Simulation summary

Compound	Space group	System	Method	Remark	Result
Si7C9	Pmm2	at 2 GPa	rVV10	-	electronic DOS in a window of about ±0.4 eV centered on the Fermi energy 0.070 states/eV per atom
Ta2VAl9	Fmmm	-	PBEsol	-	electronic DOS in a window of about ±0.4 eV centered on the Fermi energy 0.241 states/eV per atom
VSiC2	P3m1	on the lattice of MoSiC2	PW91	-	electronic DOS in a window of about ±0.4 eV centered on the Fermi energy 0.437 states/eV per atom; DOS spin polarization near E$_F$ 17.99 %; largest local magnetic moment (spin contribution) 0.791 μB
Al$_2$TiBi$_3$O$_9$	P4/mmm, #123	at 8 GPa	PBEsol	-	electronic DOS in a window of about ±0.4 eV centered on the Fermi energy 0.181 states/eV per atom
CuAgO$_4$	Imma, #74	uniaxially strained by -1% along [010]	LDA	-	electronic DOS in a window of about ±0.4 eV centered on the Fermi energy 0.725 states/eV per atom; largest local magnetic moment (spin contribution) 0.000 μB
VMo3C2	Pc	+1% biaxial strain in the (001) plane	LDA	-	electronic DOS in a window of about ±0.4 eV centered on the Fermi energy 0.584 states/eV per atom
Ni$_8$SiGe$_7$	Pm, #6	ε$_{biax}$ = +2.4% in the (001) plane	PBEsol	doubtful: the average over energy may be far from the value at the Fermi level itself, and can even change the other way	electronic DOS in a window of about ±0.4 eV centered on the Fermi energy 0.297 states/eV per atom
Co$_7$PtGe$_7$Si	Cm, #8	-	PBE	-	electronic DOS in a window of about ±0.4 eV centered on the Fermi energy 0.584 states/eV per atom
Ni$_5$CoIr$_2$Si$_8$	Pm, #6	at 1.5 GPa	PBE	-	electronic DOS in a window of about ±0.4 eV centered on the Fermi energy 0.322 states/eV per atom
AuZn	Pm-3m	on the lattice of MnZn	PBEsol	-	electronic DOS in a window of about ±0.4 eV centered on the Fermi energy 0.219 states/eV per atom
CrMoW$_2$C$_4$	Pmm2, #25	ordering with Pmm2 symmetry, 22% of pairs unlike	WC	-	electronic DOS in a window of about ±0.4 eV centered on the Fermi energy 0.234 states/eV per atom; relative energy taking the Pmm2 atomic ordering with 44% unlike-species pairs as zero 1.331 meV per atom
Co$_9$NbTaTi	P4mm, #99	ε$_{biax}$ = +2% in the (001) plane	PBEsol	-	electronic DOS in a window of about ±0.4 eV centered on the Fermi energy 1.220 states/eV per atom
Sn$_3$TaSe$_8$	P2/m, #10	ε$_{biax}$ = -0.5% in the (010) plane	r²SCAN+D3(BJ)	-	electronic DOS in a window of about ±0.4 eV centered on the Fermi energy 0.180 states/eV per atom; total energy per atom referenced to zero strain 0.373 meV per atom; mean in-plane stress σ$_∥$ (positive = tensile) -0.415 GPa
W$_3$TaS$_2$Se$_6$	Pm, #6	uniaxially strained by +1.5% along [001], zero transverse strain	r2SCAN	-	electronic DOS in a window of about ±0.4 eV centered on the Fermi energy 0.236 states/eV per atom
Cu$_5$W	P6$_3$22, #182	at 6 GPa	WC	-	electronic DOS in a window of about ±0.4 eV centered on the Fermi energy 0.635 states/eV per atom
Fe$_4$MnTa	P$\bar{6}$m2, #187	with the lattice vectors of VMnFe$_4$	PBEsol	doubtful: the average over energy may be far from the value at the Fermi level itself, and can even change the other way	electronic DOS in a window of about ±0.4 eV centered on the Fermi energy 1.326 states/eV per atom